When BaSrS2O8 in R-3 is calculated with vdW-DF-cx (remark: without LO-TO splitting), the maximum zone-center phonon frequency (no LO-TO splitting) is 1099 cm-1.
We ran PBEsol+SOC on SrMgS2 in P4/mmm (remark: without LO-TO splitting) and found that its maximum zone-center phonon frequency (no LO-TO splitting) is 306 cm-1.
We ran r²SCAN on Ga4Al2P3As3 in P-4m2 ([100] axis strained uniaxially by +1.5%) (remark: without LO-TO splitting) and found that its maximum zone-center phonon frequency (no LO-TO splitting) is 436 cm-1.
We ran HSE on Sc2HfP2 in Immm (remark: without LO-TO splitting) and found that its maximum zone-center phonon frequency (no LO-TO splitting) is 395 cm-1.